When the initial uptake of bis(cyclopentadienyl)dimethylhafnium after the inhibitor butanal (100 Pa; a full layer wherever it stays) on bare W(110) versus amorphous SiO2 with 4.1 OH per nm² (precursor at 10 Pa) is calculated with transition-state theory on optB88-vdW//r2SCAN+rVV10 (no better than guessing on published processes) (remark: r2SCAN+rVV10 missed its lab check on sticking probabilities; first steps on ideal surfaces, not a film's selectivity; one patch of a glass that a learned potential made; the slab has a lower form; this approach missed its lab check on selectivity; uptake on W(110) is rough), the decadic logarithm of the uptake rate ratio r(W(110))/r(SiO2) at 150 °C is -3.2 and the decadic logarithm of the uptake rate ratio r(W(110))/r(SiO2) at 250 °C is -3.8.